Within PW91, CdAgHf2 (space group P4mm, no. 99) ((001) plane strained biaxially by +3%) (remark: doubtful) is found to have a density of electronic states g(E) within roughly 0.2 eV on either side of the Fermi level of 0.302 states/eV per atom.